Relaxed structures from a DFT study of interstitial Na at the Zn core of the 30° Shockley partial in ZnTe (F-43m)

They can include metastable forms and reference structures, such as a clean host or a free molecule. Learned potentials proposed many of the starting structures, and made any amorphous part.

The defect in the dipole's cell (NaTe288Zn288, charge +1), relaxed in r2SCAN:
577
Lattice="23.1802 -21.2111 1.0321 21.8721 21.2111 -1.1864 0 0 17.2967" pbc="T T T"
Te 11.882 10.097 -0.56
Zn 29.39 11.08 -0.529
Te 29.391 13.698 -0.494
Te 16.93 6.584 -0.387
Zn 26.925 7.539 -0.409
Te 19.411 10.126 -0.38
Te 26.908 10.169 -0.431
Zn 14.392 10.975 -0.448
Zn 21.909 11.02 -0.376
Te 14.419 13.652 -0.441
Te 21.922 13.667 -0.354
Zn 16.938 14.532 -0.366
Zn 24.422 14.569 -0.386
Zn 24.513 3.988 -0.26
Te 24.454 6.625 -0.346
Zn 19.423 7.472 -0.348
Te 24.458 17.21 -0.314
Zn 19.51 18.091 -0.266
Te 22.051 3.083 -0.237
Zn 22.23 0.445 -0.064
Te 27.239 -0.448 -0.048
Zn 14.736 0.339 0.003
Zn 29.648 0.546 -0.016
Te 24.938 -3.973 0.125
Zn 19.897 -3.093 0.113
Te 17.428 -3.982 0.172
Zn 27.419 -3.093 0.177
Te 30.04 -7.524 0.32
Te 32.592 -3.889 0.296
Te 15.007 -7.512 0.351
Zn 12.473 -3.079 0.352
Zn 32.647 -6.688 0.514
Zn 10.017 -6.624 0.586
Te 10.001 -4.022 0.639
Te 40.166 -4.02 0.744
Zn 35.158 -3.125 0.658
Zn 5.091 -3.09 0.807
Te 42.817 -0.462 0.9
Te 5.177 -0.443 0.928
Te 35.364 -0.443 0.943
Zn 2.733 0.454 1.027
Zn 40.365 0.456 0.957
Te 40.551 3.098 1.175
Zn 5.518 3.96 1.279
Zn 35.693 4.109 1.327
Te 35.677 6.715 1.401
Zn 33.173 0.744 1.537
Zn 8.107 7.439 1.491
Te 10.69 2.966 1.569
Te 33.182 3.298 1.596
Zn 30.653 7.6 1.61
Te 30.651 10.213 1.618
Zn 13.173 3.886 1.723
Te 13.154 6.564 1.677
Te 15.652 10.114 1.724
Zn 25.653 11.049 1.739
Zn 28.155 14.588 1.683
Zn 28.217 4.043 1.834
Te 20.7 6.609 1.823
Te 28.191 6.666 1.751
Zn 15.654 7.445 1.761
Zn 23.184 7.503 1.813
Te 23.164 10.145 1.784
Zn 18.156 10.998 1.778
Te 18.177 13.656 1.797
Te 25.66 13.684 1.764
Zn 20.684 14.548 1.813
Te 18.287 3.071 1.882
Te 25.782 3.094 1.911
Zn 20.763 3.962 1.907
Te 20.729 17.198 1.886
Zn 23.239 18.106 1.862
Zn 11.173 0.292 1.983
Te 23.505 -0.449 2.113
Te 30.975 -0.429 2.133
Zn 18.499 0.43 2.102
Zn 25.959 0.459 2.096
Te 16.055 -0.473 2.171
Te 26.153 -18.107 2.283
Zn 21.19 -17.211 2.308
Te 21.174 -3.976 2.282
Zn 16.167 -3.106 2.339
Zn 23.649 -3.091 2.274
Te 21.252 -14.566 2.389
Te 28.753 -14.586 2.409
Zn 23.76 -13.686 2.375
Te 23.774 -11.032 2.399
Zn 26.275 -10.166 2.427
Zn 18.782 -10.137 2.433
Te 18.746 -7.502 2.413
Te 26.265 -7.503 2.39
Zn 21.228 -6.619 2.373
Te 28.731 -3.964 2.35
Zn 31.229 -3.104 2.412
Zn 16.31 -13.641 2.474
Te 31.301 -11.085 2.519
Te 16.289 -11.017 2.51
Zn 13.755 -6.642 2.529
Zn 28.754 -6.626 2.471
Te 13.717 -4.028 2.482
Zn 33.816 -10.252 2.626
Te 33.868 -7.55 2.637
Zn 11.28 -10.135 2.676
Te 11.267 -7.522 2.72
Zn 36.389 -6.667 2.758
Te 36.401 -3.998 2.823
Zn 8.808 -3.101 2.845
Te 6.304 -3.997 2.944
Zn 38.944 -3.125 2.912
Te 8.86 -0.477 3.081
Te 39.093 -0.464 3.102
Zn 6.439 0.474 3.084
Zn 36.67 0.514 3.133
Zn 44.072 0.453 3.076
Te 1.475 -0.45 3.175
Te 6.777 3.104 3.446
Zn 39.358 4.021 3.352
Te 36.848 3.132 3.462
Zn 9.367 3.905 3.643
Zn 34.428 7.59 3.585
Te 9.355 6.579 3.677
Zn 31.884 4.143 3.778
Te 31.924 6.742 3.754
Zn 11.878 7.413 3.824
Te 11.891 10.101 3.776
Zn 29.39 11.081 3.795
Te 29.39 13.7 3.831
Te 14.511 3.044 3.94
Te 16.934 6.592 3.94
Zn 26.923 7.541 3.917
Te 19.413 10.129 3.944
Te 26.907 10.17 3.894
Zn 14.397 10.981 3.879
Zn 21.91 11.022 3.948
Te 14.43 13.654 3.893
Zn 24.423 14.571 3.937
Te 29.488 3.134 3.994
Zn 16.994 3.936 4.026
Te 24.452 6.626 3.977
Zn 19.427 7.477 3.978
Te 21.924 13.668 3.969
Zn 16.944 14.533 3.963
Te 24.459 17.212 4.007
Te 22.048 3.084 4.085
Zn 24.511 3.988 4.062
Zn 19.51 18.092 4.06
Te 12.357 -0.5 4.311
Te 19.779 -0.453 4.276
Te 27.24 -0.446 4.276
Zn 14.79 0.417 4.321
Zn 22.234 0.445 4.259
Zn 29.664 0.521 4.267
Te 24.936 -3.974 4.449
Zn 19.903 -3.094 4.436
Te 22.404 -18.11 4.461
Zn 24.927 -17.219 4.453
Te 24.998 -14.565 4.533
Te 22.499 -7.501 4.533
Zn 24.988 -6.626 4.542
Te 17.438 -3.99 4.5
Zn 27.418 -3.094 4.488
Te 17.522 -14.557 4.621
Zn 20.024 -13.671 4.559
Zn 27.518 -13.706 4.573
Te 20.026 -11.029 4.589
Te 27.538 -11.039 4.59
Zn 22.521 -10.149 4.561
Te 30.056 -7.508 4.622
Zn 17.489 -6.622 4.579
Te 32.582 -3.914 4.606
Zn 12.457 -3.108 4.635
Zn 30.052 -10.195 4.672
Zn 15.038 -10.142 4.686
Te 15.011 -7.522 4.681
Zn 32.55 -6.604 4.727
Te 12.539 -11.007 4.819
Zn 10.02 -6.64 4.905
Te 10.003 -4.031 4.979
Zn 35.126 -3.132 4.979
Te 40.167 -4.019 5.069
Zn 5.093 -3.091 5.125
Te 42.816 -0.461 5.226
Te 5.185 -0.444 5.236
Te 35.36 -0.447 5.266
Zn 2.74 0.458 5.343
Zn 40.362 0.456 5.282
Zn 10.043 0.292 5.405
Te 40.55 3.098 5.499
Zn 5.534 3.96 5.619
Zn 35.692 4.109 5.651
Te 35.678 6.714 5.725
Te 10.588 2.958 5.811
Zn 8.117 7.431 5.847
Zn 33.171 0.743 5.859
Te 33.181 3.298 5.919
Zn 30.652 7.599 5.932
Te 30.651 10.213 5.941
Te 13.133 6.505 6.002
Te 15.647 10.095 6.048
Zn 28.146 14.582 6.01
Zn 13.137 3.799 6.057
Zn 28.221 4.035 6.148
Te 20.702 6.609 6.148
Te 28.192 6.66 6.072
Zn 15.63 7.42 6.088
Zn 23.185 7.503 6.137
Te 23.163 10.144 6.109
Zn 18.15 10.989 6.103
Zn 25.65 11.046 6.063
Te 18.183 13.649 6.121
Te 25.653 13.679 6.089
Zn 20.688 14.547 6.138
Te 18.294 3.072 6.212
Te 25.781 3.095 6.234
Zn 20.768 3.963 6.233
Te 20.732 17.197 6.211
Zn 23.244 18.106 6.186
Te 23.505 -0.448 6.438
Te 30.973 -0.432 6.447
Zn 18.504 0.429 6.418
Zn 25.959 0.461 6.415
Te 16.059 -0.466 6.487
Te 26.164 -18.105 6.607
Zn 21.187 -17.21 6.632
Te 21.174 -3.976 6.608
Zn 16.155 -3.104 6.649
Zn 23.649 -3.092 6.594
Te 21.251 -14.565 6.711
Te 28.76 -14.585 6.739
Zn 23.759 -13.684 6.697
Te 23.775 -11.031 6.721
Zn 26.277 -10.161 6.743
Te 18.751 -7.502 6.739
Te 26.267 -7.5 6.708
Zn 21.235 -6.619 6.691
Te 28.732 -3.968 6.665
Zn 31.233 -3.106 6.711
Zn 16.311 -13.642 6.799
Te 31.305 -11.087 6.847
Te 16.291 -11.019 6.836
Zn 18.784 -10.137 6.758
Zn 13.751 -6.626 6.843
Zn 28.763 -6.635 6.759
Te 13.702 -4.012 6.798
Zn 33.806 -10.208 6.941
Te 33.829 -7.516 6.883
Zn 11.279 -10.131 6.999
Te 11.266 -7.517 7.048
Zn 36.351 -6.67 7.071
Te 36.394 -3.998 7.14
Zn 8.768 -3.063 7.15
Zn 38.936 -3.127 7.233
Te 6.287 -4.008 7.268
Te 39.088 -0.465 7.425
Zn 6.477 0.386 7.405
Zn 44.08 0.452 7.398
Te 8.871 -0.51 7.544
Te 1.485 -0.449 7.495
Zn 36.666 0.513 7.452
Zn 39.357 4.019 7.676
Te 6.763 3.052 7.782
Te 36.848 3.131 7.786
Zn 34.428 7.59 7.908
Zn 9.354 3.772 7.988
Te 9.364 6.499 8.015
Zn 31.884 4.144 8.098
Te 31.924 6.743 8.077
Zn 11.866 7.4 8.135
Te 11.887 10.09 8.075
Zn 29.389 11.08 8.117
Zn 26.924 7.54 8.236
Te 26.907 10.169 8.216
Zn 14.393 10.976 8.197
Te 14.431 13.651 8.196
Te 29.39 13.698 8.154
Te 14.495 3.005 8.269
Te 29.488 3.134 8.315
Zn 16.968 3.923 8.342
Te 16.93 6.583 8.263
Te 24.452 6.626 8.302
Zn 19.423 7.472 8.301
Te 19.412 10.126 8.269
Zn 21.908 11.02 8.273
Te 21.923 13.667 8.296
Zn 16.945 14.532 8.279
Zn 24.422 14.57 8.263
Te 24.459 17.21 8.335
Te 22.05 3.083 8.411
Zn 24.512 3.988 8.385
Zn 19.508 18.092 8.381
Te 12.34 -0.552 8.503
Te 19.771 -0.452 8.602
Te 27.24 -0.446 8.596
Zn 22.229 0.444 8.581
Zn 29.664 0.52 8.574
Zn 14.736 0.338 8.651
Te 22.405 -18.11 8.782
Zn 24.927 -17.22 8.771
Te 17.427 -3.982 8.82
Te 24.935 -3.975 8.771
Zn 19.895 -3.092 8.758
Zn 27.416 -3.094 8.789
Te 17.523 -14.558 8.946
Te 24.996 -14.565 8.854
Zn 20.025 -13.672 8.883
Zn 27.513 -13.701 8.891
Te 20.027 -11.03 8.913
Te 27.536 -11.034 8.91
Zn 22.523 -10.15 8.883
Te 22.5 -7.502 8.856
Te 30.054 -7.5 8.936
Zn 17.484 -6.616 8.899
Zn 24.989 -6.627 8.855
Te 32.582 -3.91 8.924
Zn 30.048 -10.182 8.981
Zn 15.036 -10.136 9.007
Te 15.006 -7.514 8.999
Zn 32.55 -6.6 8.989
Zn 12.473 -3.08 9.001
Te 12.538 -11.006 9.141
Zn 10.016 -6.625 9.234
Te 10.001 -4.022 9.288
Zn 35.126 -3.132 9.295
Te 40.164 -4.02 9.39
Zn 5.092 -3.09 9.456
Te 42.816 -0.462 9.547
Te 5.177 -0.443 9.576
Te 35.359 -0.447 9.59
Zn 40.363 0.455 9.601
Zn 2.733 0.455 9.675
Te 40.551 3.097 9.822
Zn 5.519 3.962 9.927
Zn 35.692 4.109 9.974
Te 35.677 6.715 10.048
Zn 8.107 7.442 10.134
Zn 33.173 0.746 10.186
Te 10.691 2.967 10.216
Te 33.18 3.3 10.242
Te 13.155 6.564 10.325
Zn 30.653 7.601 10.253
Te 30.65 10.214 10.264
Zn 28.155 14.588 10.332
Zn 13.173 3.887 10.372
Te 28.192 6.664 10.393
Zn 15.654 7.445 10.41
Te 15.652 10.114 10.372
Te 23.164 10.145 10.434
Zn 18.156 10.998 10.427
Zn 25.653 11.048 10.387
Te 18.177 13.656 10.446
Te 25.66 13.684 10.414
Te 18.287 3.072 10.532
Zn 28.219 4.041 10.465
Te 20.7 6.609 10.473
Zn 23.184 7.503 10.461
Zn 20.684 14.548 10.463
Te 20.728 17.198 10.533
Zn 23.239 18.106 10.51
Zn 11.174 0.292 10.631
Te 25.783 3.095 10.557
Zn 20.763 3.962 10.556
Zn 25.957 0.461 10.732
Te 16.055 -0.472 10.82
Te 23.504 -0.448 10.76
Te 30.971 -0.43 10.766
Zn 18.499 0.431 10.75
Te 26.154 -18.106 10.93
Te 21.172 -3.976 10.929
Zn 23.646 -3.09 10.911
Zn 21.19 -17.211 10.955
Te 21.252 -14.566 11.036
Zn 23.76 -13.687 11.021
Te 23.774 -11.032 11.046
Te 26.264 -7.504 11.03
Zn 21.227 -6.619 11.006
Te 28.726 -3.966 10.982
Zn 16.167 -3.106 10.987
Zn 31.221 -3.103 11.012
Te 28.754 -14.584 11.054
Zn 16.31 -13.641 11.12
Zn 26.276 -10.167 11.063
Zn 18.781 -10.138 11.078
Te 33.88 -7.553 11.121
Te 18.745 -7.502 11.057
Zn 28.753 -6.628 11.058
Te 13.717 -4.028 11.13
Te 31.301 -11.081 11.155
Te 16.289 -11.018 11.157
Zn 13.755 -6.642 11.176
Zn 33.817 -10.253 11.253
Zn 11.28 -10.135 11.323
Te 11.267 -7.522 11.368
Zn 36.392 -6.666 11.386
Te 36.394 -3.997 11.461
Zn 8.808 -3.101 11.493
Te 6.304 -3.997 11.593
Zn 38.941 -3.126 11.556
Te 8.86 -0.477 11.729
Te 39.092 -0.465 11.748
Zn 6.438 0.474 11.731
Zn 44.071 0.452 11.722
Te 1.474 -0.451 11.822
Zn 36.671 0.515 11.77
Zn 39.358 4.02 11.998
Te 6.777 3.104 12.093
Te 36.848 3.131 12.109
Zn 34.43 7.594 12.232
Zn 9.368 3.903 12.29
Te 9.355 6.579 12.321
Zn 31.887 4.153 12.419
Te 31.925 6.75 12.4
Te 11.887 10.109 12.414
Zn 29.391 11.081 12.442
Zn 11.876 7.415 12.47
Te 26.908 10.169 12.541
Zn 14.397 10.98 12.525
Te 14.421 13.655 12.533
Te 29.39 13.7 12.48
Te 14.51 3.046 12.589
Te 29.486 3.153 12.636
Te 16.934 6.593 12.59
Te 24.454 6.625 12.625
Zn 19.427 7.477 12.627
Zn 26.925 7.539 12.561
Te 19.412 10.129 12.594
Zn 21.909 11.022 12.598
Te 21.922 13.668 12.619
Zn 16.94 14.533 12.609
Zn 24.422 14.57 12.586
Te 22.05 3.084 12.734
Zn 16.994 3.936 12.675
Zn 24.513 3.988 12.708
Te 24.458 17.211 12.656
Zn 19.51 18.091 12.706
Te 19.78 -0.453 12.925
Te 27.236 -0.443 12.921
Zn 22.235 0.446 12.906
Zn 29.647 0.545 12.863
Te 12.356 -0.5 12.96
Zn 14.79 0.419 12.97
Te 22.403 -18.111 13.108
Zn 24.926 -17.223 13.1
Te 17.438 -3.989 13.148
Te 24.931 -3.972 13.095
Zn 19.903 -3.093 13.083
Zn 27.409 -3.09 13.098
Te 24.997 -14.568 13.18
Zn 20.023 -13.673 13.206
Zn 27.518 -13.715 13.218
Te 20.023 -11.031 13.235
Te 27.534 -11.044 13.234
Zn 22.518 -10.154 13.204
Te 22.484 -7.504 13.175
Te 30.048 -7.524 13.249
Zn 32.646 -6.698 13.193
Zn 17.49 -6.622 13.225
Zn 24.962 -6.62 13.152
Te 32.581 -3.907 13.244
Te 17.521 -14.558 13.268
Zn 30.055 -10.232 13.316
Zn 15.039 -10.141 13.333
Te 15.013 -7.52 13.328
Zn 12.456 -3.107 13.283
Te 12.539 -11.004 13.466
Zn 10.02 -6.64 13.554
Te 10.003 -4.031 13.627
Zn 35.143 -3.135 13.625
Te 40.166 -4.019 13.714
Zn 5.092 -3.092 13.773
Te 42.815 -0.462 13.874
Te 5.184 -0.445 13.884
Te 35.368 -0.449 13.913
Zn 40.362 0.455 13.927
Zn 2.739 0.454 13.991
Zn 10.043 0.292 14.053
Te 40.548 3.096 14.146
Zn 5.533 3.954 14.268
Zn 35.701 4.119 14.297
Te 35.682 6.723 14.373
Zn 33.206 0.776 14.495
Te 10.588 2.958 14.459
Zn 8.117 7.411 14.496
Te 33.186 3.324 14.565
Zn 30.654 7.602 14.58
Te 30.652 10.215 14.589
Zn 13.136 3.803 14.706
Te 13.13 6.511 14.651
Te 28.193 6.664 14.721
Zn 15.629 7.421 14.736
Te 15.643 10.097 14.697
Zn 25.652 11.044 14.711
Te 25.654 13.678 14.737
Zn 28.146 14.582 14.659
Zn 28.219 4.039 14.798
Te 20.703 6.609 14.797
Zn 23.187 7.502 14.786
Te 23.163 10.143 14.757
Zn 18.148 10.989 14.752
Te 18.174 13.65 14.77
Zn 20.683 14.546 14.787
Zn 23.243 18.105 14.835
Te 18.295 3.072 14.86
Te 25.782 3.095 14.883
Zn 20.769 3.963 14.882
Te 20.73 17.196 14.859
Te 16.06 -0.465 15.135
Te 23.506 -0.448 15.088
Te 30.962 -0.316 15.095
Zn 18.505 0.429 15.067
Zn 25.959 0.463 15.064
Zn 23.647 -3.09 15.244
Te 26.162 -18.108 15.255
Zn 21.186 -17.214 15.279
Zn 23.753 -13.696 15.344
Zn 21.231 -6.618 15.34
Te 21.175 -3.976 15.257
Te 28.723 -3.953 15.312
Zn 16.156 -3.104 15.297
Zn 31.232 -2.893 15.33
Te 21.246 -14.57 15.36
Te 28.757 -14.591 15.388
Zn 16.316 -13.639 15.447
Te 23.76 -11.043 15.37
Zn 26.266 -10.205 15.392
Zn 18.784 -10.136 15.405
Te 18.749 -7.501 15.387
Te 26.175 -7.535 15.355
Zn 28.611 -6.705 15.4
Te 13.703 -4.011 15.447
Te 31.304 -11.101 15.496
Te 16.292 -11.016 15.484
Te 33.838 -7.527 15.534
Zn 13.753 -6.625 15.491
Na 31.29 -5.728 15.479
Zn 33.807 -10.24 15.592
Zn 11.281 -10.13 15.648
Te 11.267 -7.516 15.696
Zn 36.374 -6.662 15.722
Te 36.401 -3.995 15.79
Zn 8.767 -3.063 15.798
Te 6.286 -4.008 15.917
Zn 38.949 -3.124 15.882
Zn 44.079 0.451 16.046
Te 1.484 -0.451 16.144
Te 39.093 -0.464 16.074
Zn 6.476 0.384 16.053
Zn 36.672 0.516 16.104
Te 8.871 -0.51 16.192
Zn 39.359 4.019 16.325
Te 6.762 3.05 16.431
Te 36.848 3.133 16.433
Zn 9.355 3.768 16.638
Zn 34.43 7.593 16.558
Te 9.363 6.496 16.667
Te 31.925 6.748 16.727
Zn 31.886 4.15 16.754
Zn 11.863 7.402 16.787
Te 14.495 3.006 16.916
Te 29.485 3.151 16.973
Zn 16.968 3.923 16.989
Te 12.339 -0.551 17.151
Te 19.772 -0.452 17.251
Te 22.403 -18.112 17.431
Zn 24.926 -17.224 17.42
Te 24.993 -14.569 17.504
Zn 20.025 -13.673 17.533
Zn 27.511 -13.712 17.543
Zn 22.52 -10.154 17.536
Te 22.487 -7.504 17.51
Zn 24.967 -6.62 17.54
Te 17.523 -14.558 17.595
Te 20.025 -11.031 17.562
Te 27.53 -11.042 17.564
Zn 30.049 -10.225 17.638
Zn 17.486 -6.616 17.55
Zn 15.038 -10.134 17.656
Te 12.539 -11.004 17.79
